Calculated properties

an O vacancy near the interface of amorphous Al2O3 on amorphous SiO2, 2.6 Å into the amorphous Al2O3 from interface 1 / HSE (remark: one site in one model; one charge is only metastable; the glass itself may hold the carrier; includes a wider rearrangement of the stack; this method missed its lab check) / 0/-1 CTL referenced to the VBM of amorphous Al2O3 5.46 eV